| formula | space group | method | remark | heat of formation [eV per atom] |
|---|---|---|---|---|
| WTaS₂Se₂ | P6̄m2, #187 | DFT (LDA) | - | -0.87 |
| ordered AlAs₀.₅Sb₀.₅ | P3m1, #156 | PBE+D3(BJ) | - | -0.21 |
| ThAu₂Ge₂ (thorium gold germanide) | P4/nmm, #129 | optB86b-vdW | doubtful: it includes the strain energy of another functional's geometry | -0.48 |
| MgSnO₃ (magnesium tin oxide) | R32, #155 | PBE+D3 | doubtful: it includes the strain energy of another functional's geometry | -2.01 |
| WMoS₃O | Imm2, #44 | DFT-PBEsol | doubtful: the cells may differ in a second way, such as a distortion that only some of them made, so their differences needn't come from the stated change | -0.75 |
| Co-Cu compound Co₂Cu | I4/mmm, #139 | MACE-MPA-0 (machine-learned potential) | - | 0.11 |
| LiAgCl₂ (lithium silver chloride) | R3̄m, #166 | PET-MAD-S 1.6 (machine-learned potential) | - | -1.36 |
| TaReS₃Se | P3m1, #156 | rSCAN | doubtful: it includes the strain energy of another functional's geometry | -0.70 |
| DyGaO3 | R3c | DFT-PBE | - | -2.53 |
| beta-LiAsSe₂ | - | DFT-PBEsol | - | -0.56 |
| Cu₄Sn₄AsP₃ | P4̄3m, #215 | DFT-r2SCAN | - | 0.38 |
| SrCaPt₃O₈ (strontium calcium platinum oxide) | R3m, #160 | SevenNet-0 (machine-learned potential) | - | -1.35 |